First-principles data

According to GGA-PBE, AlBP2 [No. 156] has an elastic constant C33 of 290.5 GPa and an elastic constant C44 of 56.45 GPa. According to GGA-PBE, Mg2Cd2S3Se [No. 65] ((010)-plane biaxial strain: +2%) has a longest distance from Cd to its first shell of neighbours of 2.776 Å and a strain normal to the (010) plane of -1.395 %.